Calculated properties

With r²SCAN, we obtain for Tl4GeS4 in Cc an E$_{form}$ of -0.5 eV per atom.

Calculations on Sc$_2$Si$_2$O$_7$ in P2$_1$/m with r²SCAN+rVV10 yield an E$_{form}$ of -3.4 eV per atom.

With r²SCAN, we obtain for Ir$_2$ScLu in P4/mmm an E$_{form}$ of -1.1 eV per atom.

With r²SCAN, we obtain for ordered Ge$_{0.5}$Si$_{0.5}$O$_2$ in P3$_1$21 an E$_{form}$ of -2.4 eV per atom.

With r²SCAN+rVV10, we obtain for BiAgF$_4$ in P4/mmm an E$_{form}$ of -2.1 eV per atom.

Calculations on BaHf15Ti16Al16 in P-3m1 (no spin) with r²SCAN yield an E$_{form}$ of -0.3 eV per atom.

With r²SCAN+rVV10, we obtain for HfAg$_2$Rb$_2$S$_4$ in C222 an E$_{form}$ of -1.2 eV per atom.

Calculations on Fe$_2$ZrSi$_2$ in I4/mmm with r²SCAN yield an E$_{form}$ of -0.6 eV per atom.